DFT results

formula; case; theory; remark; free-surface segregation energy from a substitutional site in bulk Cu (negative if bound) (solute on the Cu fracture surface) [eV]
interfacial Na in the Cu(111)/N-TiN(111) coincidence interface (N-terminated TiN); 1 solute per 0.66 nm², 4:3 surface unit cell match, twist angle 30°, TiN strain -2.4% and -2.4%; r2SCAN; "not checked against measurements; an idealized interface, with no sites tried inside the TiN; the two sides sheared, so it depends on the coverage"; -2.59